Calculated properties

Crystal; Symmetry; Functional; Remark; Formation enthalpy [eV/atom]
KLi2Sb; Fm-3m; SevenNet-l3i5 (machine-learned potential); -; -0.50
V6PtSi; Pm-3; DFT-LDA; -; -0.48
ZrCu2Cd; Fm-3m; PET-OMAD-S (machine-learned potential); -; -0.19
CaPdP; P63/mmc; r2SCAN meta-GGA; -; -1.13
La4Pd3PtBi4; P-43m; r2SCAN meta-GGA; -; -1.12
Na2TlNbO4; I-42m; MACE-MPA-0 (machine-learned potential); doubtful: it relaxed to a cell whose proportions differ from the given one's by over 8%; -2.06
Cs2Na2SIBr; I4mm; r2SCAN meta-GGA; -; -1.60
LaRh2Pd4; I4/mmm; r2SCAN+SOC; -; -0.41
YAgSeS; P3m1; SevenNet-0 (machine-learned potential); -; -1.27
Ag3Sn4; R-3m; HSE06 hybrid DFT; -; 0.10
TaSnSi2CGe3; Cm; mBEEF; -; 0.42
Cd4SSe2Te; R3m; r2SCAN+SOC; -; -0.70